Computed values

formula  case  method  remark  ΔE vs. Pca2_1 [meV per formula unit]
ZrO<sub>2</sub>, tetragonal, S.G. P42/nmc, 3.12% of cation sites occupied by Si  fully relaxed, single Zr<sub>31</sub>SiO<sub>64</sub> SQS  HSE06 on r2SCAN+rVV10 geometries  the same calculation in r2SCAN+rVV10 missed its lab check  -12.1
Al-Nb co-doped Pbcn HfO<sub>2</sub> (6.25 cat.% Al, 6.25 cat.% Nb)  fully relaxed, single Hf<sub>28</sub>Al<sub>2</sub>Nb<sub>2</sub>O<sub>64</sub> SQS  LDA  not checked against measurements  81.6
monoclinic (P21/c) ZrO<sub>2</sub> where Y and Gd occupy 6.25% and 6.25% of the cation sites and compensating vacancies occupy 3.12% of the O sites  fully relaxed, single Zr<sub>28</sub>Y<sub>2</sub>Gd<sub>2</sub>O<sub>62</sub> SQS  r2SCAN  not checked against measurements; a more distorted form of the stress-free polar phase is lower  -40.7
monoclinic P21/c HfO<sub>2</sub> with 6.25% cation-site Gd doping and 1.56% of O sites vacant for charge compensation  fully relaxed, single Hf<sub>30</sub>Gd<sub>2</sub>O<sub>63</sub> SQS  LDA  not checked against measurements  -34.7